Computed values

1. Na4NiO4 in P-1: r²SCAN+U, Reuss's bound at 300 K Reuss bulk modulus at 300 K by r2SCAN+U 52.2 GPa
2. Ni4O5Zn in C2/m: r²SCAN+U, Reuss's bound at 300 K Reuss bulk modulus at 300 K by r2SCAN+U 198.3 GPa
3. Ba2NiO6U in Fm-3m: r²SCAN+U, Reuss's bound at 300 K Reuss bulk modulus at 300 K by r2SCAN+U 118.6 GPa
4. Mn7O12Si in I41/acd: r²SCAN+U, Reuss's bound at 300 K Reuss bulk modulus at 300 K by r2SCAN+U 174.0 GPa
5. As2CaF2O8V2 in C2: r²SCAN+U, Reuss's bound at 300 K Reuss bulk modulus at 300 K by r2SCAN+U 79.0 GPa
6. perovskite CaCrO3: r²SCAN+U, Reuss's bound at 300 K Reuss bulk modulus at 300 K by r2SCAN+U 185.7 GPa; vs expt.: bulk modulus 189 GPa (perovskite, 298 K, high-pressure x-ray diffraction)
7. Cr2O5Ti in Cmcm: r²SCAN+U, Reuss's bound at 300 K Reuss bulk modulus at 300 K by r2SCAN+U 182.9 GPa
8. BaTm2NiO5 in Immm: r²SCAN+U, Reuss's bound at 300 K Reuss bulk modulus at 300 K by r2SCAN+U 146.9 GPa